Simulation summary

## Al2 Ba1 Pt2 Sr1 [#25], superlattice with 1/1 periodicity
GGA-PBEsol results
density of electronic states g(E) within roughly 0.4 eV on either side of the Fermi level: 0.674 states/eV per atom

## Mg2 S1 Se1 Te2 Zn2 [#99], superlattice with 1/1 periodicity
DFT-LDA results
density of electronic states g(E) within roughly 0.4 eV on either side of the Fermi level: 0.137 states/eV per atom

## Pt1 Se1 Te1 [#156]
GGA-PBEsol results
density of electronic states g(E) within roughly 0.4 eV on either side of the Fermi level: 0.325 states/eV per atom

## Ga1 Ir1 Re6 [#129], superlattice with 2/2 periodicity
r²SCAN results
density of electronic states g(E) within roughly 0.4 eV on either side of the Fermi level: 0.821 states/eV per atom

## Nb1 Sb2 [#12]
GGA-PBEsol results
density of electronic states g(E) within roughly 0.4 eV on either side of the Fermi level: 0.251 states/eV per atom

## Ge1 Si1 Zr1 [#43]
GGA-PBEsol results
density of electronic states g(E) within roughly 0.4 eV on either side of the Fermi level: 0.345 states/eV per atom

## Fe2 Ge2 Tm1 [#139]
GGA-PBEsol results
remark: doubtful
density of electronic states g(E) within roughly 0.4 eV on either side of the Fermi level: 2.409 states/eV per atom
spin polarisation near the Fermi level: -77.37 %

## La6LuSc [Pmm2], 3 + 3 superlattice
GGA-PBEsol results
density of electronic states g(E) within roughly 0.4 eV on either side of the Fermi level: 1.608 states/eV per atom

## S1 Se1 Ti2 [#14], superlattice with 2/2 periodicity
GGA-PBE results
remark: doubtful: the average over energy may be far from the value at the Fermi level itself, and can even change the other way
density of electronic states g(E) within roughly 0.4 eV on either side of the Fermi level: 0.643 states/eV per atom

## Co1 Cr1 Mn1 Rh1 [#129], superlattice with 1/1 periodicity
rSCAN results
density of electronic states g(E) within roughly 0.4 eV on either side of the Fermi level: 0.748 states/eV per atom
spin polarisation near the Fermi level: 65.29 %
maximum site-projected spin moment: 3.614 μ_B

## Ba1 O6 Sr1 W2 [#123]
r²SCAN results
density of electronic states g(E) within roughly 0.4 eV on either side of the Fermi level: 0.329 states/eV per atom

## Cu2 In5 Sn1 [#99]
GGA-PBEsol results
density of electronic states g(E) within roughly 0.4 eV on either side of the Fermi level: 0.369 states/eV per atom

## Fe1 W1 [#221], superlattice with 1/1 periodicity
WC results
density of electronic states g(E) within roughly 0.4 eV on either side of the Fermi level: 0.970 states/eV per atom
spin polarisation near the Fermi level: 42.40 %
maximum site-projected spin moment: 1.664 μ_B

## Ag5 Cu1 In1 Sn1 [#25], superlattice with 1/1 periodicity
DFT-LDA results
density of electronic states g(E) within roughly 0.4 eV on either side of the Fermi level: 0.293 states/eV per atom

## Bi1 Pd1 Pt1 Sn1 [#187], superlattice with 4/4 periodicity
GGA-PBE results
remark: doubtful: the k-mesh, or the interpolation on it, may be too coarse
density of electronic states g(E) within roughly 0.4 eV on either side of the Fermi level: 0.474 states/eV per atom

## Na6ZnAlSn [Cm], 1 + 1 superlattice
GGA-PBEsol results
density of electronic states g(E) within roughly 0.4 eV on either side of the Fermi level: 0.355 states/eV per atom

## C1 N1 Ta2 [#187], superlattice with 1/1 periodicity
r²SCAN results
density of electronic states g(E) within roughly 0.4 eV on either side of the Fermi level: 0.496 states/eV per atom

## Fe2 Ni1 Pt1 [#123], superlattice with 2/2 periodicity
GGA-PBE results
remark: doubtful
density of electronic states g(E) within roughly 0.4 eV on either side of the Fermi level: 0.840 states/eV per atom
spin polarisation near the Fermi level: -51.83 %

## C4 Hf1 Y1 [#47]
GGA-PBEsol results
density of electronic states g(E) within roughly 0.4 eV on either side of the Fermi level: 0.200 states/eV per atom

## Ag3 Al3 Li2 [#47], superlattice with 1/1 periodicity
GGA-PBEsol results
density of electronic states g(E) within roughly 0.4 eV on either side of the Fermi level: 0.234 states/eV per atom

## C2 Ge1 Pb4 Si1 [#6], superlattice with 1/1 periodicity
GGA-PBEsol results
density of electronic states g(E) within roughly 0.4 eV on either side of the Fermi level: 0.248 states/eV per atom

## Ni1 Ru2 [#164]
r²SCAN results
density of electronic states g(E) within roughly 0.4 eV on either side of the Fermi level: 1.251 states/eV per atom

## Pd [Fm-3m]
GGA-PBEsol results
remark: doubtful
density of electronic states g(E) within roughly 0.4 eV on either side of the Fermi level: 1.636 states/eV per atom

## C1 N1 Nb4 O2 [#166], superlattice with 1/1 periodicity
GGA-PBEsol results
density of electronic states g(E) within roughly 0.4 eV on either side of the Fermi level: 0.440 states/eV per atom